slab model of the monoclinic HfO$_{2}$ ($\bar{1}$11) surface (P21/c, free-standing, 6 cation layers), Y-doped in the first subsurface cation layer, 2 Y on Hf sites and 1 oxygen vacancy per 44 Å², unpassivated | r2SCAN+rVV10 (remark: this method missed its lab check; includes a move of the O vacancy to the surface) | segregation energy from the film's middle (negative if favorable): -0.535 eV per Y